When P-3m1 Ge2Sb2Te5(0001) on F-43m SiC(110) is calculated with r²SCAN+rVV10, the ideal work of separation is 0.913 J m⁻², the shortest interatomic distance across the interface is 2.19 Å and the interface dipole is -0.557 eV.

We ran r²SCAN+rVV10 on R-3m Ge4As2Te7(0001) on Pnnm FeSe2(001), fit 2 and found that its ideal work of separation is 0.633 J m⁻², its shortest interatomic distance across the interface is 2.55 Å and its interface dipole is -0.456 eV.

When Cd(0001) [P6₃/mmc] on YOF(0001) [R-3m] is calculated with r²SCAN+rVV10 (remark: this method failed a lab check: work of separation), the ideal work of separation is 0.368 J m⁻².

When Pt(111) on BaO(001) (rock salt structure) is calculated with r²SCAN+rVV10 (remark: this method failed a lab check: a work of adhesion's change between two substrates), the ideal work of separation is 1.18 J m⁻², the metal–substrate work of adhesion Wa (not exceeding 2σ_metal) is 1.18 J m⁻² and the contact angle is 116 °.